According to harmonic transition-state theory on RPBE//rev-vdW-DF2, NO* decomposition to N* + O* on Si-terminated HfSi(210) (axis convention b < c < a) has a decadic logarithm of the forward rate coefficient in s⁻¹ at 200 °C of 8.4, a decadic logarithm of the forward rate coefficient in s⁻¹ at 300 °C of 9.3, a decadic logarithm of the forward rate coefficient in s⁻¹ at 400 °C of 9.9 and a log10(k_rev/s⁻¹) at 300 °C, per site at unit coverages of -16.3.